| compound | space group | functional | DOS at the Fermi level [per eV per atom] |
|---|---|---|---|
| Cu<sub>6</sub>AgSn | P-6m2 | r²SCAN | 0.28 |
| LiPd<sub>7</sub> | Fm-3m | r²SCAN | 1.12 |
| FeRu<sub>6</sub>Ga<sub>5</sub> | Cmmm | r²SCAN | 0.79 |
| Ag<sub>2</sub>Sn | I4/mmm | r²SCAN | 0.31 |
| La<sub>6</sub>MgAg | I4/mmm | r²SCAN | 0.93 |
| Sr<sub>3</sub>PdAg | P2<sub>1</sub>/c | r²SCAN | 0.57 |
| Ag5V12O32 | Cm | r²SCAN+U | 0.058 |
| LaY<sub>2</sub>Ni | Pnma | r²SCAN | 0.66 |
| Sc<sub>8</sub>As<sub>4</sub>PS<sub>3</sub> | R-3m | r²SCAN | 0.33 |
| Ti<sub>8</sub>MoSb<sub>2</sub> | Immm | r²SCAN | 0.63 |
| Ca<sub>2</sub>Ag<sub>3</sub>Sn<sub>4</sub> | Fmmm | r²SCAN | 0.39 |
| Sc<sub>3</sub>InP | Pm-3m | r²SCAN | 0.44 |
| Zr<sub>4</sub>CoNiBi<sub>2</sub> | Pm | r²SCAN | 0.59 |
| NbCrGaC | P-3m1 | r²SCAN | 0.38 |
| Zr<sub>2</sub>NiCu<sub>3</sub>Al<sub>2</sub> | P3m1 | r²SCAN | 0.35 |
| Ca<sub>4</sub>Pd<sub>2</sub>N | I4/mmm | r²SCAN | 0.48 |
| Ti<sub>6</sub>BiN | R-3m | r²SCAN | 0.68 |
| Hf<sub>2</sub>Zr<sub>4</sub>Al<sub>3</sub>N<sub>3</sub> | C2/c | r²SCAN | 0.35 |
| ScMgHfAg | P4mm | r²SCAN | 0.74 |
| CrPd12Sn3 | P4/mmm | r²SCAN | 0.55 |
| Fe<sub>8</sub>As | I4/mmm | r²SCAN | 0.61 |
| Ca2MgNi4As3 | P-4m2 | r²SCAN | 0.55 |
| perovskite CaPdH<sub>3</sub> | - | r²SCAN | 0.12 |
| Ca3Al4Si2 | P-62m | r²SCAN | 0.40 |
| TlAc4I5 | C2/m | r²SCAN+rVV10 | 0.51 |
| Sr<sub>4</sub>NTe<sub>2</sub> | I4/mmm | r²SCAN+rVV10 | 0.40 |
| RuAl<sub>2</sub> | I4/mmm | r²SCAN | 0.035 |
| ordered Ni<sub>3</sub>Sn<sub>0.75</sub>Si<sub>0.25</sub> | P4/mmm | r²SCAN | 0.39 |
| Ba<sub>6</sub>AgSe<sub>2</sub>I<sub>3</sub> | C2/m | r²SCAN+rVV10 | 0.30 |
| Au<sub>2</sub>SbSe | R-3m | r²SCAN | 0.38 |
| MgTi<sub>2</sub>Pt<sub>3</sub> | P4/mmm | r²SCAN | 0.44 |
| GaSn<sub>4</sub>Se<sub>6</sub> | Cc | r²SCAN+rVV10 | 0.14 |